Simulation summary

| formula | space group | method | remark | result |
|---|---|---|---|---|
| CuSc$_{2}$AsS$_{2}$ | I$\bar{4}$m2, #119 | HSE06 | - | density 3.453 g/cc; mean nearest-neighbour distance 2.444 Å; unit-cell parameter a 4.121 Å; lattice constant c 16.56 Å; average Sc-site bond length (4 nearest neighbors) 2.538 Å |
| Hf$_{2}$TiSiO$_{8}$ | I$\bar{4}$m2, #119 | r²SCAN | - | unit-cell parameter a 6.675 Å; lattice constant c 6.174 Å; density 6.772 g/cc; mean nearest-neighbour distance 1.778 Å; minimum first-shell coordination distance d$_{min}$ of Ti 1.787 Å; longest Ti bond length in the first coordination shell 1.787 Å |
| Sc$_{4}$AlC$_{2}$Sb | P$\bar{6}$m2, #187 | MACE-MPA-0 (machine-learned potential) | - | incompressibility 77 GPa |
| TaO | P4/nmm, #129 | PBEsol | without LO-TO splitting | top zone-centre optical mode 518 cm-1 |